Formula, Theory, Remark, Result
"H-transfer step from adsorbed CH₃NHCCH₂ to the Co(0001) surface, CH₃NHCCH₂* → CH₂CNHCH₂* + H*", harmonic transition-state theory on RPBE//rev-vdW-DF2, -, "log10(k_f/s⁻¹) at 200 °C 2.6; log10(k_f/s⁻¹) at 300 °C 4.4; log10(k_f/s⁻¹) at 400 °C 5.7; log₁₀(k_−1/s⁻¹), reverse step, per site with θ = 1 for each reacting adsorbate, T = 300 °C 6.1"
"H-transfer step from adsorbed BH₂N(CH₃)₂ to the Mo(110) surface, BH₂N(CH₃)₂* → BHN(CH₃)₂* + H*", harmonic transition-state theory on r2SCAN+rVV10//rev-vdW-DF2, the same calculation in rev-vdW-DF2 missed its lab check on barriers, "log10(k_f/s⁻¹) at 200 °C 9.4; log10(k_f/s⁻¹) at 300 °C 10.2; log10(k_f/s⁻¹) at 400 °C 10.8; log₁₀(k_−1/s⁻¹), reverse step, per site with θ = 1 for each reacting adsorbate, T = 300 °C 8.3; log10 of the reaction probability per incident gas molecule at 300 °C 0.0"